Computed values

CuCr2PaO8 [I-4m2, #119]
functional: r2SCAN+U shifted to the HSE06 gap
ordinary-ray index of refraction at a wavelength of 589 nm: 3.64
refractive index along the c axis at 589 nm: 3.14

AgHg(BF4)F2 [P1, #1]
functional: r2SCAN+rVV10 shifted to the HSE06 gap
real part of the refractive index at 589 nm with the electric field 23° off the a axis: 1.53
refractive index for 589 nm light polarised at an angle of 41° to the b-axis: 1.55
n(589 nm) at 46° from c: 1.68

LiSr2SiO4F [P21/m]
functional: r2SCAN shifted to the HSE06 gap
refractive index along the b axis at 589 nm: 1.68
real part of the refractive index at 589 nm with the electric field 34° off the a axis: 1.69
n(589 nm) at 12° from c: 1.71

NaNdFeWO6 [P2_1, #4]
functional: r2SCAN+U shifted to the HSE06 gap
refractive index along the c axis at 589 nm: 2.19
RI at 589 nm (along a): 2.34
refractive index along the b axis at 589 nm: 2.37